crystal; system; functional; remark; Et − Ev (+2/+1), a-ZrO₂ [eV]
an O vacancy near the interface of amorphous ZrO2 on amorphous Al2O3; 5.2 Å into the amorphous Al2O3 from interface 1, at a site bonded to 3 Al; r2SCAN meta-GGA; "one site in one model; a metastable level in HSE06; a nearby site is lower; a lower state of another sort isn't counted; a lower structure may be missing; the same calculation in HSE06 missed its lab check"; 1.92